DFT results

[r²SCAN] TiWTa₄Al₁₈ (#65), neutral vacant Ta site (site 2 of 2), 48-atom cell: electronic density of states near the Fermi level (within about 0.4 eV) = 0.208 states/eV per atom
[r²SCAN] Ti₂CoNi₃Si₆ (#38), neutral Ni-on-Si antisite defect (next to 2 Co, 2 Ni, 4 Si and 2 Ti), 24-atom cell: electronic density of states near the Fermi level (within about 0.4 eV) = 0.445 states/eV per atom
[GGA-PBE] SnGe₇Si₂ (#160), Ga atom occupying a Si lattice site (next to 4 Ge), 25% Ga: electronic density of states near the Fermi level (within about 0.4 eV) = 0.126 states/eV per atom
[GFN1-xTB (tight binding)] ZrWS₃Se (#156), Re atom occupying a W lattice site, 1 in 4 (remark: doubtful: it relaxed to a cell whose proportions differ from the given one's by over 8%): electronic density of states near the Fermi level (within about 0.4 eV) = 0.323 states/eV per atom
[GGA-PBEsol] InTe (Fm-3m), neutral In-on-Te antisite, 32-atom cell: electronic density of states near the Fermi level (within about 0.4 eV) = 0.390 states/eV per atom
[r2SCAN+SOC] Ta₂WC₃ (#11), neutral vacant W site, 24-atom cell: electronic density of states near the Fermi level (within about 0.4 eV) = 0.278 states/eV per atom
[r²SCAN] La₂Ni₂In (#127): electronic density of states near the Fermi level (within about 0.4 eV) = 0.707 states/eV per atom
[WC] cubic LuCu₅: electronic density of states near the Fermi level (within about 0.4 eV) = 0.487 states/eV per atom
[DFT-LDA] NbW₂CrP₂ (#99), Hf atom occupying a Nb lattice site, 1 in 4: electronic density of states near the Fermi level (within about 0.4 eV) = 0.561 states/eV per atom
[LAK] Si₄Ge₃Sn (#156), neutral vacant Si site (next to 3 Ge and 1 Si), 32-atom cell: electronic density of states near the Fermi level (within about 0.4 eV) = 0.136 states/eV per atom
[r²SCAN] B5AlSb6 (P3m1), Si substituting for B (site 3 of 5), 1 in 20 (remark: doubtful): electronic density of states near the Fermi level (within about 0.4 eV) = 0.132 states/eV per atom
[r²SCAN] SbAs (#160): electronic density of states near the Fermi level (within about 0.4 eV) = 0.145 states/eV per atom
[r2SCAN+SOC] Ba₂CuHgS₄ (#123) (remark: doubtful): electronic density of states near the Fermi level (within about 0.4 eV) = 0.109 states/eV per atom
[GGA-PBEsol] HgGeSb₂ (#160), Si atom occupying a Sb lattice site (next to 3 Ge and 1 Hg), 1 in 14: electronic density of states near the Fermi level (within about 0.4 eV) = 0.349 states/eV per atom
[r²SCAN] MgY₂C₂ (#187), In atom occupying a Mg lattice site, 1 in 7 (remark: doubtful: the average over energy may be far from the value at the Fermi level itself, and can even change the other way): electronic density of states near the Fermi level (within about 0.4 eV) = 0.168 states/eV per atom
[GGA-PBEsol] HfZrCN (#160), neutral He interstitial, 28-atom cell: electronic density of states near the Fermi level (within about 0.4 eV) = 0.238 states/eV per atom
[GGA-PBE] WSiC2 (P3m1): electronic density of states near the Fermi level (within about 0.4 eV) = 0.351 states/eV per atom
[GGA-PBE] YNb₆Sn₆ (#191), Al atom occupying a Sn lattice site (site 2 of 3), 4.17% Al: electronic density of states near the Fermi level (within about 0.4 eV) = 0.452 states/eV per atom
[GGA-PBE] Ni₂Pt₂GeSi₃ (#6): electronic density of states near the Fermi level (within about 0.4 eV) = 0.311 states/eV per atom, energy relative to the composition-weighted average of Pt₄GeSi₃ and Ni₄GeSi₃ in their Pm forms = 15.24 meV/atom
[GGA-PBEsol] Ti₈Si₇Ge (#12), As atom occupying a Si lattice site (site 3 of 4), 1 in 14: electronic density of states near the Fermi level (within about 0.4 eV) = 0.599 states/eV per atom
[r²SCAN] Cu₂Al₃ (#2): electronic density of states near the Fermi level (within about 0.4 eV) = 0.303 states/eV per atom
[revPBE] Pt: electronic density of states near the Fermi level (within about 0.4 eV) = 1.578 states/eV per atom
[LDA (VWN)] Mo3Al5 (Pmmm): electronic density of states near the Fermi level (within about 0.4 eV) = 0.636 states/eV per atom
[PW91] WTi₃O₈ (#65), neutral vacant Ti site (site 1 of 2), 24-atom cell (remark: doubtful): electronic density of states near the Fermi level (within about 0.4 eV) = 0.000 states/eV per atom